Ga8SeS7 (P3m1), at 1 GPa / HSE06@PBE / theoretical band gap 2.05 eV
SbInSe2Te, atomically thin sheet, biaxially strained in plane by +2% / PBEsol / theoretical band gap 0.21 eV